ZnAlAsS (R3m) by WC => formation energy -0.64 eV per atom
hexagonal YZrNi4Al2 (P-6m2), in the ScZrNi4Al2 lattice by DFT-r2SCAN => resistivity from phonons at 300 K (in the basal plane) 19.47 μΩ cm, resistivity from phonons at 300 K (along c) 36.01 μΩ cm, electron-phonon coupling constant λ 0.382, electrons' mean free path at 300 K 5.176 nm
CsNaHgS2 (I-4m2) by DFT-r2SCAN => lowest optical phonon at the zone centre (negative if imaginary) 41.12 cm⁻¹
Rb2LiYI6 (Fm-3m) by DFT-r2SCAN => formation energy -1.76 eV per atom
rhombohedral K2CaPbBr6 (R3) by TASK => hole mass (harmonic mean over directions) 2.930 m_e
CsTaF3 (Pm-3m), on the lattice of CsVF3 by GAM (remark: doubtful: a missing or small moment may come from starting with too little spin, or none) => density of states within about 0.4 eV of the Fermi level 0.979 states/eV per atom
trigonal NbRuC (P3m1) by DFT-HSE06 => computed band gap 0.00 eV
trigonal Cu2NiO2 (P-3m1) by DFT-HSE06 (remark: without LO-TO splitting) => highest zone-center phonon 465 cm⁻¹
tetragonal CdZnTe2 (P-4m2) by WC (remark: doubtful: it includes the strain energy of another functional's geometry) => formation energy -0.37 eV per atom
rhombohedral Au2In2SnSb (R3m) by r²SCAN+SOC (remark: doubtful: it includes the strain energy of another functional's geometry) => formation energy -0.15 eV per atom
tetragonal AgCuAsO4 (I-4) by DFT-r2SCAN => lattice constant a 5.667 Å, lattice constant c 5.892 Å, density 5.447 g/cm³, mean distance to the nearest neighbour 1.832 Å
trigonal ZrSn2S3Se3 (P3m1) by r²SCAN+rVV10 => electron effective mass 0.48 electron masses